With BEEF-vdW, we obtain for an yttrium-for-zirconium substitution (Y_Zr) in ZrIr2In in P4/mmm (1 of 8 replaced) a density of electronic states g(E) within roughly 0.4 eV on either side of the Fermi level of 0.386 states/eV per atom.